Computed values

At the DFT (r2SCAN) level, GaH4NO4Si (Pna21) shows a G of 23 GPa and a Young's modulus E of 60 GPa.
According to hybrid DFT (HSE06), Fe2O3Pr2Te2 (I4/mmm) (remark: 4f levels left out) has a calculated smallest direct gap of 2.40 eV.
At the Meep, on r2SCAN level, CNRe6 (P-6m2) shows a wire-grid extinction ratio (ER) at λ = 365 nm of 36.3 dB and a WGP transmittance at 365 nm of 65 %.
At the DFT (r2SCAN) level, C8F18Li18Mn4Ni3O24Zn (P-1) shows a G of 50 GPa and a Young's modulus E of 128 GPa.
According to r2SCAN+U, the (010) face of Bi2MnO6Ti (P21) (remark: may be polar) has an E_surf of 0.99 J/m².
According to r2SCAN+rVV10, ScHf4GaSb2 (I4/mcm) has a mass per unit volume of 10.92 g/cc, an E_hull (compound itself excluded from the hull) of 33 meV atom⁻¹, a crystal binding energy relative to isolated atoms of 5.64 eV per atom and a Fermi-level density of states of 0.36 per eV per atom.
According to r2SCAN+rVV10, InLiSb4 (F222) has a mass per unit volume of 5.49 g/cc, an E_hull (compound itself excluded from the hull) of 43 meV atom⁻¹ and a crystal binding energy relative to isolated atoms of 2.76 eV per atom.
According to hybrid DFT (HSE06), AlGe5P3Zn (Imm2) has a calculated smallest direct gap of 0.39 eV.